{"compound": "ordered In0.75Al0.25As", "space_group": "P-43m, No. 215", "system": "gadolinium on the aluminum site, an ordered alloy, with the pure elements as reservoirs", "method": "HSE06 hybrid DFT", "remark": "the guest's 4f shell is frozen; not checked against measurements", "energy of defect formation with the Fermi level at the gap centre [eV]": -0.58, "most stable charge state with the Fermi level at midgap [e]": 0.00, "E_f(q = 0, EF = E_VBM) [eV]": -0.58}
{"compound": "Al2O3 on Al0.25Ga0.75N(0001)", "system": "O atom (bonded to 3 Al at 1.78 to 1.90 Å; 2.3 Å from the defect's centre; 3.3 Å into the amorphous Al2O3 from the interface at the N face (000-1) of Al0.25Ga0.75N) at an O vacancy (charge 0; 1.7 Å into the amorphous Al2O3 from the interface at the N face (000-1) of Al0.25Ga0.75N) in a stack", "method": "r²SCAN ΔSCF on HSE06 geometries", "remark": "atoms' shifts narrowly missed their lab check; one small model of the interface; the glass has partly ordered; atoms move off their sites; a bond of the stack has broken", "XPS binding-energy shift of O 1s from the same atom's defect-free value [eV]": 0.53}